{"compound": "HfSr₂Se₄", "space_group": "Pbam", "method": "DFT-PBEsol", "remark": "without LO-TO splitting", "highest zone-center phonon frequency [cm-1]": 210}
{"compound": "NaMgRhH6", "space_group": "F-43m", "method": "DFT-PBEsol", "volume [Å³/atom]": 9}